{"compound": "niobium vanadium oxide Nb2VO3", "space_group": "P4/mmm", "method": "r2SCAN+U", "bulk elastic modulus [GPa]": 237}
{"compound": "Sc2SbBr2", "space_group": "P-3m1", "method": "r²SCAN", "bulk elastic modulus [GPa]": 21}
{"compound": "WV4Ta2Ti3O20", "space_group": "Cmmm", "method": "r2SCAN+U", "bulk elastic modulus [GPa]": 230}
{"compound": "strontium calcium cobalt nitride SrCaCo2N2", "space_group": "Pmmm", "method": "r²SCAN", "bulk elastic modulus [GPa]": 97}
{"compound": "lead lutetium tantalum oxide Pb2LuTaO6", "space_group": "R3", "method": "r²SCAN", "bulk elastic modulus [GPa]": 105}
{"compound": "Al2Ag2Te3S", "space_group": "C2", "method": "r2SCAN+rVV10", "bulk elastic modulus [GPa]": 52}
{"compound": "titanium platinum silicide TiPtSi", "space_group": "F-43m", "method": "r2SCAN+rVV10", "bulk elastic modulus [GPa]": 184}
{"compound": "Cs2BrCl5", "space_group": "P21/m", "method": "r2SCAN+rVV10", "bulk elastic modulus [GPa]": 14}
{"compound": "nickel iron fluoride Ni2FeF6", "space_group": "P2_1/c", "method": "r2SCAN+U", "bulk elastic modulus [GPa]": 120}
{"compound": "LiGeNbO5", "space_group": "Pnma", "method": "r2SCAN+rVV10", "bulk elastic modulus [GPa]": 109}
{"compound": "barium niobium oxide Ba5Nb2O9", "space_group": "I4/mmm", "method": "r²SCAN", "bulk elastic modulus [GPa]": 116}
{"compound": "SrLa4Ti4O15", "space_group": "P-3c1", "method": "r²SCAN", "bulk elastic modulus [GPa]": 170}
{"compound": "scandium zirconium titanium nitride Sc3ZrTiN5", "space_group": "R3m", "method": "r²SCAN", "bulk elastic modulus [GPa]": 237}
{"compound": "Li2CaSn2Te4", "space_group": "R-3m", "method": "r2SCAN+rVV10", "bulk elastic modulus [GPa]": 39}
{"compound": "Sr2Ba2P2O", "space_group": "I4/mmm", "method": "r2SCAN+rVV10", "bulk elastic modulus [GPa]": 52}
{"compound": "titanium ruthenium oxide Ti3Ru2O11", "space_group": "C2/c", "method": "r²SCAN", "bulk elastic modulus [GPa]": 193}